Computed values

Formula	Symmetry	Theory	Calculated Eg [eV]
RhCd₃Cu₄	#139	HISS	0.00
CoPtRu2Al4	P4mm	HSE03	0.00